At the rev-vdW-DF2 level, Hf2ReS3Se2Te in Cm (remark: doubtful: the cell and its end members may not have kept one structure) shows an enthalpy of mixing ΔH_mix from the Cm end members Hf3S3Se2Te and Re3S3Se2Te of -70.69 meV atom⁻¹.